Formula & Case & Functional & Remark & Adsorption Gibbs free energy ΔG$_{ads}$(T, p) at T = 200 °C and p = 10 Pa, harmonic approximation [eV] & Adsorption Gibbs free energy ΔG$_{ads}$(T, p) at T = 300 °C and p = 10 Pa, harmonic approximation [eV] & Adsorption Gibbs free energy ΔG$_{ads}$(T, p) at T = 400 °C and p = 10 Pa, harmonic approximation [eV] \\
\hline
MoOCl$_{3}$ surface species on tetragonal MoSi$_{2}$(110) with Mo and Si in the outermost layer & - & rev-vdW-DF2 & this method missed its lab check on binding energies & -3.07 & -2.75 & -2.44 \\
RhF3 adsorbed on Al/Rh-terminated RhAl(110) & - & optB88-vdW//rev-vdW-DF2 & the same calculation in rev-vdW-DF2 missed its lab check on binding energies; some starts fell apart, so it may be short-lived & -3.65 & -3.36 & -3.08 \\
Zn(C$_{2}$H$_{5}$)F/Rh(111) & - & r²SCAN+rVV10//rev-vdW-DF2 & the same calculation in rev-vdW-DF2 missed its lab check on binding energies; some starts fell apart, so it may be short-lived; the slab's lower magnetic state isn't used & -0.54 & -0.30 & -0.06 \\
SiI$_{3}$OCH(CH$_{3}$)$_{2}$ on Si-terminated C54-TiSi$_{2}$(111) & - & rev-vdW-DF2 & this method missed its lab check on binding energies & 0.60 & 0.89 & 1.17 \\
BHBr$_{2}$/Mo(111) & - & optB88-vdW//rev-vdW-DF2 & the same calculation in rev-vdW-DF2 missed its lab check on binding energies & -1.64 & -1.38 & -1.13 \\
RuCp2 adsorbed on Ru/Si-terminated CsCl-type RuSi(110) & - & optB88-vdW//rev-vdW-DF2 & the same calculation in rev-vdW-DF2 missed its lab check on binding energies & 0.56 & 0.80 & 1.04 \\
Ni(EtCp)2 adsorbed on Al/Ni-terminated NiAl(110) & - & rev-vdW-DF2 & this method missed its lab check on binding energies & 0.45 & 0.75 & 1.05 \\
HMe-amd adsorbed on Co(0001) & HMe-amd: N,N'-dimethylacetamidine & optB88-vdW//rev-vdW-DF2 & the same calculation in rev-vdW-DF2 missed its lab check on binding energies & 0.00 & 0.31 & 0.62 \\
CH$_{3}$NCCH$_{2}$* on Si-terminated CoSi$_{2}$(111) & - & r²SCAN+rVV10//rev-vdW-DF2 & the same calculation in rev-vdW-DF2 missed its lab check on binding energies & -1.30 & -1.00 & -0.71 \\
cyclo[CH(CH2CH3)CH2CH2CH2CH2] adsorbed on Ru(10-15) & - & optB88-vdW//rev-vdW-DF2 & the same calculation in rev-vdW-DF2 missed its lab check on binding energies & 0.13 & 0.40 & 0.66 \\
AlH2(hfac) adsorbed on Cu(111) & hfac: hexafluoroacetylacetonate & r²SCAN+rVV10//rev-vdW-DF2 & the same calculation in rev-vdW-DF2 missed its lab check on binding energies; a bond is so stretched that an adsorbate may be little more than its pieces & -0.54 & -0.25 & 0.03 \\
SiCl2 adsorbed on Si-terminated tetragonal WSi2(112) & - & rev-vdW-DF2 & this method missed its lab check on binding energies & -0.87 & -0.61 & -0.35 \\
HCHO adsorbed on the Hf/N-terminated HfN(100) surface & - & r²SCAN+rVV10//rev-vdW-DF2 & the same calculation in rev-vdW-DF2 missed its lab check on binding energies; the program warned about an electronic state & -1.61 & -1.36 & -1.11 \\
CH$_{3}$ adsorbed on the Al/Sc-terminated Al$_{3}$Sc(111) surface & - & r²SCAN+rVV10//rev-vdW-DF2 & the same calculation in rev-vdW-DF2 missed its lab check on binding energies & -0.83 & -0.60 & -0.36 \\
Si2H6 adsorbed on Si-terminated IrSi(011) (axes b < a < c) & - & r²SCAN+rVV10//rev-vdW-DF2 & the same calculation in rev-vdW-DF2 missed its lab check on binding energies; some starts fell apart, so it may be short-lived & 0.58 & 0.81 & 1.03 \\
CH$_{3}$OH(ads) on β-Mo$_{2}$N(001) (Mo/N-term.) & - & r²SCAN+rVV10//rev-vdW-DF2 & the same calculation in rev-vdW-DF2 missed its lab check on binding energies & 0.10 & 0.34 & 0.57 \\
AlH2(N(CH3)2) adsorbed on Al-terminated γ-TiAl(110) & - & rev-vdW-DF2 & this method missed its lab check on binding energies & -0.87 & -0.59 & -0.32 \\
Al(CH3CH(CH2)CH3)2(CH3CH(CH3)O) adsorbed on Al-terminated Al3Ti(110) & - & optB88-vdW//rev-vdW-DF2 & the same calculation in rev-vdW-DF2 missed its lab check on binding energies; some starts fell apart, so it may be short-lived & -0.64 & -0.34 & -0.04 \\
SiH3OCH(CH2N(CH3)2)(CH3) adsorbed on Ni/Si-terminated NiSi(010) (axes b < a < c) & - & r²SCAN+rVV10//rev-vdW-DF2 & the same calculation in rev-vdW-DF2 missed its lab check on binding energies & -0.51 & -0.19 & 0.12 \\
EtCpH adsorbed on Ni-terminated δ-Ni2Si(100) (axes b < a < c) & EtCpH: 1-ethylcyclopentadiene & rev-vdW-DF2 & this method missed its lab check on binding energies & -0.79 & -0.49 & -0.20 \\
atomic chlorine adsorbed on Si-terminated Mo$_{3}$Si(110) & - & r²SCAN+rVV10//rev-vdW-DF2 & the same calculation in rev-vdW-DF2 missed its lab check on binding energies & -2.36 & -2.16 & -1.96 \\
Si$_{2}$H$_{6}$(ads) on TiSi(210) (Si-term., b < c < a) & - & optB88-vdW//rev-vdW-DF2 & the same calculation in rev-vdW-DF2 missed its lab check on binding energies; an adsorbate has partly split & -0.41 & -0.13 & 0.15 \\
surface-bound H$_{2}$ on PtSi (011) in the b < a < c axis setting, Si-terminated & - & rev-vdW-DF2 & this method missed its lab check on binding energies & 0.66 & 0.80 & 0.93 \\
CH$_{3}$CHCH$_{2}$/Ir(211) & - & r²SCAN+rVV10//rev-vdW-DF2 & the same calculation in rev-vdW-DF2 missed its lab check on binding energies & -0.99 & -0.72 & -0.46 \\
Cu(P(CH3)3)Cp adsorbed on Al-terminated θ-CuAl2(001) & - & optB88-vdW//rev-vdW-DF2 & the same calculation in rev-vdW-DF2 missed its lab check on binding energies & -0.54 & -0.26 & 0.02 \\
WO$_{2}$Cl/W(110) & - & r²SCAN+rVV10//rev-vdW-DF2 & the same calculation in rev-vdW-DF2 missed its lab check on binding energies & -4.31 & -4.01 & -3.72 \\
SiBr3N(CH3)2 adsorbed on Si-terminated Mo5Si3(110) & - & r²SCAN+rVV10//rev-vdW-DF2 & the same calculation in rev-vdW-DF2 missed its lab check on binding energies & 0.72 & 1.00 & 1.28 \\
CH$_{3}$CH(CH$_{3}$)CH$_{3}$ adsorbed on the Al/Ir-terminated IrAl(110) surface & - & rev-vdW-DF2 & this method missed its lab check on binding energies & 0.61 & 0.84 & 1.06 \\
CH$_{3}$Br(ads) on nitrogen-terminated ε-TaN(10-11) & - & optB88-vdW//rev-vdW-DF2 & the same calculation in rev-vdW-DF2 missed its lab check on binding energies & -0.21 & 0.01 & 0.22 \\